First-principles data

scalar-relativistic r2SCAN gives an isolated neutral He–Co atom pair (lowest electronic state found, interaction energy divided by the bare nuclear Coulomb repulsion) (remark: not checked against measurements; r2SCAN's free Co atom has a configuration that isn't the lowest in CCSD(T)) a screening function at an interatomic distance of 2.8 Å of 0.000148.
scalar-relativistic r2SCAN predicts that an isolated pair of neutral Mg and Hg atoms (lowest electronic state found, the interaction energy over the bare nuclei's repulsion) (remark: not checked against measurements) has a screening function at an interatomic distance of 0.25 Å of 0.164, a screening function at an interatomic distance of 0.3 Å of 0.127, a screening function at an interatomic distance of 0.35 Å of 0.0996, a screening function at an interatomic distance of 0.4 Å of 0.0797, a screening function at an interatomic distance of 0.45 Å of 0.0642 and a screening function at an interatomic distance of 0.5 Å of 0.0519.
scalar-relativistic r2SCAN predicts that an isolated neutral Pt–Hg atom pair (lowest electronic state found, interaction energy divided by the bare nuclear Coulomb repulsion) (remark: not checked against measurements) has a screening function at an interatomic distance of 0.45 Å of 0.0408, a screening function at an interatomic distance of 0.5 Å of 0.0315, a screening function at an interatomic distance of 0.6 Å of 0.0196, a screening function at an interatomic distance of 0.7 Å of 0.0128, a screening function at an interatomic distance of 0.8 Å of 0.00855 and a screening function at an interatomic distance of 0.9 Å of 0.00581.
scalar-relativistic r2SCAN predicts that an isolated neutral Co–Xe atom pair (lowest electronic state found, interaction energy divided by the bare nuclear Coulomb repulsion) (remark: not checked against measurements; r2SCAN's free Co atom has a configuration that isn't the lowest in CCSD(T)) has a screening function at an interatomic distance of 2.8 Å of -7.45e-06.
scalar-relativistic r2SCAN predicts that an isolated neutral Fe–La atom pair (lowest electronic state found, interaction energy divided by the bare nuclear Coulomb repulsion) (remark: not checked against measurements; r2SCAN's free La atom has a configuration that isn't the lowest in CCSD(T)) has a screening function at an interatomic distance of 1.6 Å of 9.21e-05, a screening function at an interatomic distance of 1.8 Å of -0.000183 and a screening function at an interatomic distance of 2 Å of -0.000283.
scalar-relativistic r2SCAN gives an isolated neutral Mo–Hg atom pair (lowest electronic state found, interaction energy divided by the bare nuclear Coulomb repulsion) (remark: not checked against measurements) a screening function at an interatomic distance of 1.5 Å of 0.00110, a screening function at an interatomic distance of 1.6 Å of 0.000804, a screening function at an interatomic distance of 1.8 Å of 0.000422, a screening function at an interatomic distance of 2 Å of 0.000202, a screening function at an interatomic distance of 2.2 Å of 8.41e-05 and a screening function at an interatomic distance of 2.4 Å of 2.36e-05.
scalar-relativistic r2SCAN predicts that an isolated neutral Sb–Hf atom pair (lowest electronic state found, interaction energy divided by the bare nuclear Coulomb repulsion) (remark: not checked against measurements) has a screening function at an interatomic distance of 0.4 Å of 0.0613, a screening function at an interatomic distance of 0.45 Å of 0.0474, a screening function at an interatomic distance of 0.5 Å of 0.0373, a screening function at an interatomic distance of 0.6 Å of 0.0243, a screening function at an interatomic distance of 0.7 Å of 0.0162 and a screening function at an interatomic distance of 0.8 Å of 0.0109.
scalar-relativistic r2SCAN gives an isolated neutral B–Al atom pair (lowest electronic state found, interaction energy divided by the bare nuclear Coulomb repulsion) (remark: not checked against measurements) a screening function at an interatomic distance of 1.3 Å of 0.00941, a screening function at an interatomic distance of 1.4 Å of 0.00508, a screening function at an interatomic distance of 1.5 Å of 0.00170, a screening function at an interatomic distance of 1.6 Å of -0.000829 and a screening function at an interatomic distance of 1.8 Å of -0.00388.